We ran HSE06 on a niobium substitutional on zirconium in cubic ZrBaO₃ (space group Pm3̄m, No. 221) (1 in 8) (remark: doubtful) and found that its total spin magnetic moment of the cell is 0.500 μB and its maximum spin magnetic moment on a single atom is 0.245 μB. When a cobalt substitutional on boron in BN (space group F4̄3m, No. 216) (1 in 27) is calculated with r²SCAN+rVV10, the total spin magnetic moment of the cell is 2 μB and the maximum spin magnetic moment on a single atom is 1.483 μB. We ran PBEsol on a bismuth substitutional on mercury in HgCdMg₂Te₄ (space group P3m1, No. 156) (1 in 4) (remark: doubtful: the moment doesn't fit the electron count, so bands are partly filled on this k-mesh) and found that its total spin magnetic moment of the cell is 0.667 μB and its maximum spin magnetic moment on a single atom is 0.213 μB. When a calcium substitutional on rubidium in MgRb₂CsBr₅ (space group Immm, No. 71) (1 in 8) is calculated with HSE06 (remark: doubtful), the total spin magnetic moment of the cell is 0.250 μB and the maximum spin magnetic moment on a single atom is 0.029 μB.